Computed values

rev-vdW-DF2 predicts that the reaction 3 MoI4(g) + 2 SiH3N(CH3)2(g) → Mo3Si(s) + SiI4(g) + 2 CH3NCH2(g) + 8 HI(g) (remark: this method missed its lab check, putting depositions too far uphill) has a ΔEel for the reaction of 1.69 eV, a ΔG_rxn (200 °C, each gas at 1 bar) of -2.36 eV, a ΔG_rxn (300 °C, each gas at 1 bar) of -3.06 eV and a ΔG_rxn (400 °C, each gas at 1 bar) of -3.76 eV.
optB88-vdW//rev-vdW-DF2 predicts that the reaction Ni(tmeda)Cl2(g) + HCHO(g) → Ni(s) + tmeda(g) + CO(g) + 2 HCl(g) (tmeda: tetramethylethylenediamine) (remark: this method missed its lab check, putting depositions too far uphill) has a ΔEel for the reaction of 1.20 eV, a ΔG_rxn (200 °C, each gas at 1 bar) of -0.56 eV, a ΔG_rxn (300 °C, each gas at 1 bar) of -0.87 eV and a ΔG_rxn (400 °C, each gas at 1 bar) of -1.18 eV.
r2SCAN+rVV10//rev-vdW-DF2 predicts that the reaction 1/2 [NiCl2]2(g) + 6 SiH3Cl(g) → NiSi2(s) + 4 SiH2Cl2(g) + 5 H2(g) (remark: this method missed its lab check, putting depositions too far uphill) has a ΔEel for the reaction of -3.87 eV, a ΔG_rxn (200 °C, each gas at 1 bar) of -4.90 eV, a ΔG_rxn (300 °C, each gas at 1 bar) of -5.09 eV and a ΔG_rxn (400 °C, each gas at 1 bar) of -5.28 eV.
optB88-vdW//rev-vdW-DF2 predicts that the reaction 1/3 [CuI]3(g) + 1/4 SiH4(g) → Cu(s) + 1/4 SiI4(g) + 1/2 H2(g) (remark: this method missed its lab check, putting depositions too far uphill) has a ΔEel for the reaction of -0.52 eV, a ΔG_rxn (200 °C, each gas at 1 bar) of -0.51 eV, a ΔG_rxn (300 °C, each gas at 1 bar) of -0.51 eV and a ΔG_rxn (400 °C, each gas at 1 bar) of -0.50 eV.
RPBE//rev-vdW-DF2 gives the reaction 2 Co(iPr-amd)2(g) + SiH2I2(g) → Co2Si(s) + 2 HiPr-amd(g) + 2 CH3CH(CH3)NCCH2(g) + 2 CH3CN(g) + C2H4(g) + 2 H2(g) + 2 HI(g) (HiPr-amd: N,N'-diisopropylacetamidine, iPr-amd: N,N'-diisopropylacetamidinate) (remark: this method missed its lab check, putting depositions too far uphill) a ΔEel for the reaction of 2.61 eV, a ΔG_rxn (200 °C, each gas at 1 bar) of -4.50 eV, a ΔG_rxn (300 °C, each gas at 1 bar) of -5.79 eV and a ΔG_rxn (400 °C, each gas at 1 bar) of -7.07 eV.
rev-vdW-DF2 predicts that the reaction Ir(cod)Cp(g) + 67/2 N2O(g) → Ir(s) + 12 CO2(g) + CO(g) + 67/2 N2(g) + 17/2 H2O(g) (cod: 1,5-cyclooctadiene) (remark: this method missed its lab check, putting depositions too far uphill) has a ΔEel for the reaction of -78.30 eV, a ΔG_rxn (200 °C, each gas at 1 bar) of -94.89 eV, a ΔG_rxn (300 °C, each gas at 1 bar) of -98.02 eV and a ΔG_rxn (400 °C, each gas at 1 bar) of -101.21 eV.
r2SCAN+rVV10//rev-vdW-DF2 gives the reaction Ni(CO)4(g) + Al(CH3)3(g) → NiAl(s) + 3/2 C2H6(g) + 4 CO(g) (remark: this method missed its lab check, putting depositions too far uphill) a ΔEel for the reaction of 0.65 eV, a ΔG_rxn (200 °C, each gas at 1 bar) of -1.34 eV, a ΔG_rxn (300 °C, each gas at 1 bar) of -1.73 eV and a ΔG_rxn (400 °C, each gas at 1 bar) of -2.12 eV.
RPBE//rev-vdW-DF2 gives the reaction MoCp2Cl2(g) + 2 chd(g) → Mo(s) + 2 C6H6(g) + 2 CpH(g) + 2 HCl(g) (chd: 1,3-cyclohexadiene) (remark: this method missed its lab check, putting depositions too far uphill) a ΔEel for the reaction of -0.08 eV, a ΔG_rxn (200 °C, each gas at 1 bar) of -2.53 eV, a ΔG_rxn (300 °C, each gas at 1 bar) of -2.97 eV and a ΔG_rxn (400 °C, each gas at 1 bar) of -3.41 eV.
rev-vdW-DF2 predicts that the reaction Ni2Al3(s) + Ni(CH2CHCH2)Cp(g) → 3 NiAl(s) + 11/2 C(s) + 5/2 CH4(g) (remark: this method missed its lab check, putting depositions too far uphill) has a ΔEel for the reaction of -5.21 eV, a ΔG_rxn (200 °C, each gas at 1 bar) of -6.00 eV, a ΔG_rxn (300 °C, each gas at 1 bar) of -6.15 eV and a ΔG_rxn (400 °C, each gas at 1 bar) of -6.29 eV.
RPBE//rev-vdW-DF2 gives the reaction TiCpCl3(g) + 3 SiH3Cl(g) → TiSi2(s) + CpH(g) + SiCl2(g) + 2 H2(g) + 4 HCl(g) (remark: this method missed its lab check, putting depositions too far uphill) a ΔEel for the reaction of 4.80 eV, a ΔG_rxn (200 °C, each gas at 1 bar) of 2.31 eV, a ΔG_rxn (300 °C, each gas at 1 bar) of 1.83 eV and a ΔG_rxn (400 °C, each gas at 1 bar) of 1.34 eV.
r2SCAN+rVV10//rev-vdW-DF2 gives the reaction NiCp2(g) + 5 AlH3(N(CH3)3)(g) → NiAl3(s) + 2 AlCp(g) + 5 N(CH3)3(g) + 15/2 H2(g) (remark: this method missed its lab check, putting depositions too far uphill) a ΔEel for the reaction of -0.04 eV, a ΔG_rxn (200 °C, each gas at 1 bar) of -5.28 eV, a ΔG_rxn (300 °C, each gas at 1 bar) of -6.29 eV and a ΔG_rxn (400 °C, each gas at 1 bar) of -7.31 eV.
r2SCAN+rVV10//rev-vdW-DF2 predicts that the reaction ZrCl4(g) + 2 SiCl4(g) + 6 H2(g) → ZrSi2(s) + 12 HCl(g) (remark: this method missed its lab check, putting depositions too far uphill) has a ΔEel for the reaction of 10.04 eV, a ΔG_rxn (200 °C, each gas at 1 bar) of 7.83 eV, a ΔG_rxn (300 °C, each gas at 1 bar) of 7.36 eV and a ΔG_rxn (400 °C, each gas at 1 bar) of 6.90 eV.
r2SCAN+rVV10//rev-vdW-DF2 gives the reaction Cu(hfac)2(g) → Cu(s) + 11/2 C(s) + 5/2 CF4(g) + 2 CO2(g) + 2 HF(g) (hfac: hexafluoroacetylacetonate) (remark: this method missed its lab check, putting depositions too far uphill) a ΔEel for the reaction of -4.57 eV, a ΔG_rxn (200 °C, each gas at 1 bar) of -8.49 eV, a ΔG_rxn (300 °C, each gas at 1 bar) of -9.24 eV and a ΔG_rxn (400 °C, each gas at 1 bar) of -9.98 eV.
rev-vdW-DF2 predicts that the reaction WF6(g) + 3 CH3CH2OH(g) → W(s) + 3 CH3CHO(g) + 6 HF(g) (remark: this method missed its lab check, putting depositions too far uphill) has a ΔEel for the reaction of 5.40 eV, a ΔG_rxn (200 °C, each gas at 1 bar) of 1.47 eV, a ΔG_rxn (300 °C, each gas at 1 bar) of 0.74 eV and a ΔG_rxn (400 °C, each gas at 1 bar) of 0.01 eV.
r2SCAN+rVV10//rev-vdW-DF2 gives the reaction Co(iPr-amd)2(g) + 7/18 (CH3)2NNH2(g) → Co(s) + 17/9 HiPr-amd(g) + 7/18 CH3NCH2(g) + 5/18 CH3CN(g) + 1/3 HCN(g) (HiPr-amd: N,N'-diisopropylacetamidine, iPr-amd: N,N'-diisopropylacetamidinate) (remark: this method missed its lab check, putting depositions too far uphill) a ΔEel for the reaction of -0.05 eV, a ΔG_rxn (200 °C, each gas at 1 bar) of -1.51 eV, a ΔG_rxn (300 °C, each gas at 1 bar) of -1.79 eV and a ΔG_rxn (400 °C, each gas at 1 bar) of -2.07 eV.
rev-vdW-DF2 gives the reaction 2 Ni(dmap)2(g) + SiH2I2(g) → Ni2Si(s) + 2 Hdmap(g) + 2 CH3N(CH3)CH2C(CH3)O(g) + H2(g) + I2(g) (Hdmap: 1-dimethylamino-2-propanol, dmap: 1-dimethylamino-2-propoxide) (remark: this method missed its lab check, putting depositions too far uphill) a ΔEel for the reaction of -0.24 eV, a ΔG_rxn (200 °C, each gas at 1 bar) of -3.28 eV, a ΔG_rxn (300 °C, each gas at 1 bar) of -3.87 eV and a ΔG_rxn (400 °C, each gas at 1 bar) of -4.45 eV.